First-principles data

crystal, symmetry, theory, result
TiZrCaSrO₆, I4̄, r²SCANh, calculated E_gap 4.3 eV
Nb₃ZrSi₄, Pmm2, PET-OMAD-S (machine-learned potential), VRH shear modulus G 58.48 GPa; Young's modulus (Voigt–Reuss–Hill average) 155.4 GPa; Poisson's ratio (Hill) 0.329; longitudinal wave velocity of the polycrystalline aggregate 6.097 km/s; v_t (polycrystal) 3.080 km/s; elastic Debye temperature θ_D 406.0 K